Computed values

r²SCAN gives Y₃BiRu₄O₁₄ (space group #166) an effective mass of conduction electrons within the a–b plane of 2.7 m_0 and a c-axis electron effective mass of 1.8 m_0.

r²SCAN predicts that MgIn₄Sn₄ (space group #139) has a Vzz at the Mg nucleus of -0.39 ×10²¹ V/m², a quadrupole asymmetry parameter for magnesium of 0.00, a Mg NQCC (absolute value) of 1.87 MHz, a maximum magnesium nuclear quadrupole resonance (NQR) frequency of 0.562 MHz, a Vzz at the In nucleus of 2.47 ×10²¹ V/m² and a quadrupole asymmetry parameter for indium of 0.50.

r²SCAN predicts that Mg2AgGe (space group P4/mmm) has an imaginary dielectric function ε2 (interband only) at 0.5 eV of 91, an imaginary dielectric function ε2 (interband only) at 0.75 eV of 46, an imaginary dielectric function ε2 (interband only) at 1 eV of 33, an imaginary dielectric function ε2 (interband only) at 1.25 eV of 44, an imaginary dielectric function ε2 (interband only) at 1.5 eV of 25 and an imaginary dielectric function ε2 (interband only) at 2 eV of 9.0.

r²SCAN+rVV10 predicts that CsRbCu2Se2 (space group P21/m) has a Bader volume averaged over Cs sites of 41.5 Å3, a Bader volume averaged over Rb sites of 30.6 Å3, a Bader volume averaged over Cu sites of 20.3 Å3 and a Bader volume averaged over Se sites of 42.5 Å3.

HSE06 predicts that Sr₃CrNb₂O₉ (space group #164) has a calculated band gap in one spin channel of 3.84 eV.

r²SCAN predicts that Mo₃PtN (space group #221) has a ħω_p (intraband, unscreened) of 5.70 eV, a first (lowest) plasmon energy of 11.77 eV, a quasi-static Q_LSPR (−ε1/ε2) at 633 nm of 0.04, a solar absorptance αs (opaque) of 32 %, a visible light transmittance of a 10 nm film of 16 % and a mean imaginary part of the interband dielectric function from 800 to 2500 nm of 52.

r²SCAN gives KLiPdF₅ (space group #15) an enthalpy of formation of -2.34 eV/atom.

r²SCAN+rVV10 predicts that CrTaSe₅ (space group #11) has a free-carrier plasma frequency of 1.33 eV, an rms electron group velocity at EF of 2.75 ×10⁵ m/s, an electrical resistivity times electron MFP of 83.2 ×10⁻¹⁶ Ω m², a lowest plasma frequency ωp of 0.71 eV, a Drude plasma energy (maximum over directions) of 1.91 eV and a resistivity–mean free path product along the best axis of 44.0 ×10⁻¹⁶ Ω m².

r²SCAN gives Ag2CdO4 (space group I41/a) an effective mass of conduction electrons within the a–b plane of 1.6 m_0 and a c-axis electron effective mass of 5.3 m_0.

r²SCAN gives MgSc₂Ta₃N₆ (space group #12) an enthalpy of formation of -1.59 eV/atom.

r²SCAN predicts that TiFePt14 (space group P4/mmm) has an average Ti Bader charge of 1.70 e, an average Fe Bader charge of 1.06 e and an average Pt Bader charge of -0.20 e.

r²SCAN predicts that Ca(O₂)Br (space group #12) has an enthalpy of formation of -1.60 eV/atom.

r²SCAN+rVV10 predicts that NaLiPr₂Te₄ (space group #10) has a NN Li–Te separation of 3.14 Å, a NN Na–Te separation of 3.18 Å and a NN Pr–Te separation of 3.18 Å.

r²SCAN predicts that Y3RhIr2InSn2 (space group Amm2) has a CIE 1976 lightness of 74, a colour parameter a* of -3, a b* (CIELAB color) of -2 and a C*ab of 4.

r²SCAN predicts that SmFeC₂ (space group #38) has a cell volume per atom of 13.1 Å3/atom.

r²SCAN+U gives Cs3TiF6 (space group Immm) an electron effective mass me* along the a direction of 6.4 m_0, an effective electron mass in the b direction of 6.6 m_0 and a c-axis electron effective mass of 27 m_0.

r²SCAN gives V₂Te₃ (space group #2) a Fermi-level density of states of 0.26 per eV per atom.

r²SCAN gives CsRb₃Hg₂Sn₂ (space group #6) a NN Hg–Sn separation of 2.77 Å, a NN Rb–Sn separation of 3.86 Å, a NN Cs–Rb separation of 3.88 Å, a NN Rb–Hg separation of 3.88 Å and a nearest-neighbour Rb–Rb distance of 3.89 Å.

r²SCAN gives Mg₂FeB₆ (space group #55) a free-carrier plasma frequency of 2.56 eV, an rms electron group velocity at EF of 3.35 ×10⁵ m/s, an electrical resistivity times electron MFP of 26.3 ×10⁻¹⁶ Ω m², a lowest plasma frequency ωp of 1.18 eV, a Drude plasma energy (maximum over directions) of 4.00 eV and a resistivity–mean free path product along the best axis of 11.1 ×10⁻¹⁶ Ω m².

r²SCAN predicts that BaIn₂Ga₂ (space group #139) has an elastic tensor component C11 of 58.8 GPa, an elastic tensor component C12 of 38.4 GPa, an elastic tensor component C13 of 32.5 GPa, an elastic tensor component C33 of 74.9 GPa, an elastic tensor component C44 of 21.6 GPa and an elastic tensor component C66 of 24.7 GPa.

r²SCAN gives Sr₁₀Ge₆F (space group #121) an elastic tensor component C11 of 68.6 GPa, an elastic tensor component C12 of 15.9 GPa, an elastic tensor component C13 of 23.8 GPa, an elastic tensor component C33 of 51.3 GPa, an elastic tensor component C44 of 27.2 GPa and an elastic tensor component C66 of 28.1 GPa.

r²SCAN gives Sc₆AuAs₂Se₃ (space group #12) a ρ × λ (worst axis) of 51.0 ×10⁻¹⁶ Ω m².

r²SCAN gives SrMg₃Si₃ (space group #63) an elastic tensor component C44 of 51.9 GPa, an elastic tensor component C55 of 41.0 GPa and an elastic tensor component C66 of 48.5 GPa.

r²SCAN predicts that Rb₃KRu₂O₈ (space group #164) has a calculated minimum direct energy gap of 1.35 eV.